Computed values

compound & case & functional & remark & result \\
\hline
isolated system of one neutral hydrogen atom and one neutral rhodium atom & lowest state found, a positive value means Rh is the positive end of the dipole & scalar-relativistic r2SCAN & - & electric dipole moment μ(r = 0.6 Å) 0.67 D; electric dipole moment μ(r = 0.7 Å) 0.74 D; electric dipole moment μ(r = 0.8 Å) 0.82 D; electric dipole moment μ(r = 0.9 Å) 0.94 D; electric dipole moment μ(r = 1 Å) 1.08 D; electric dipole moment μ(r = 1.1 Å) 1.24 D \\
gaseous Ge(OH)4 & name: tetrahydroxygermane & ωB97M-V without VV10//ωB97X-D3(BJ) & - & permanent dipole moment (PDM) 0.05 D \\
gaseous [VMe4]2 & - & PBE0-D3(BJ) & a ground state's spin is unsure & dipole moment of the molecule, μ 0.03 D; HOMO energy level -6.38 eV; theoretical HOMO-LUMO energy gap 4.23 eV; zero-point correction 721.4 kJ mol⁻¹; standard absolute molar entropy, 298 K 671 J/(mol K); harmonic wavenumber of the strongest infrared band 595 cm-1 \\
gaseous Si(CH2)(CH3)2(NHSi(CH3)3) & - & ωB97X-D3(BJ) & - & electric dipole magnitude 0.42 D \\
gaseous MoO(OSi(OH)(OSiH3)2)(OH)Br2 & - & ωB97X-D3(BJ) & - & electric dipole magnitude 2.87 D \\
gaseous CoH(NHSi(NH2)3)Cp(CO) & - & ωB97X-D3(BJ) & - & electric dipole magnitude 2.09 D \\
gaseous GeH2Et2 & name: diethylgermane & ωB97M-V without VV10//ωB97X-D3(BJ) & - & permanent dipole moment (PDM) 0.75 D \\
isolated system of one neutral neon atom and one neutral technetium atom & lowest state found, a positive value means Tc is the positive end of the dipole & scalar-relativistic r2SCAN & - & electric dipole moment μ(r = 0.5 Å) 0.04 D; electric dipole moment μ(r = 0.6 Å) 0.15 D; electric dipole moment μ(r = 0.7 Å) -0.46 D; electric dipole moment μ(r = 0.8 Å) -1.27 D; electric dipole moment μ(r = 0.9 Å) -2.36 D; electric dipole moment μ(r = 1 Å) -3.01 D \\
an isolated pair of neutral Cl and Sr atoms & lowest electronic state found, positive if the Sr end is positive & scalar-relativistic r2SCAN & - & electric dipole moment μ(r = 0.5 Å) 1.66 D; electric dipole moment μ(r = 0.6 Å) 2.31 D; electric dipole moment μ(r = 0.7 Å) 2.05 D; electric dipole moment μ(r = 0.8 Å) 1.59 D; electric dipole moment μ(r = 0.9 Å) 1.27 D; electric dipole moment μ(r = 1 Å) 0.66 D \\
gaseous Ir(C5Me5)(CO)2 & name: dicarbonyl(pentamethylcyclopentadienyl)iridium & ωB97M-V without VV10//ωB97X-D3(BJ) & - & permanent dipole moment (PDM) 4.70 D \\
gaseous TaF2 & name: tantalum difluoride & ωB97M-V without VV10//ωB97X-D3(BJ) & a ground state's spin is unsure & permanent dipole moment (PDM) 0.00 D \\
gaseous MoO(OSiH2OSiH2OSiH2Cl)Cl3 & - & ωB97X-D3(BJ) & - & electric dipole magnitude 2.76 D \\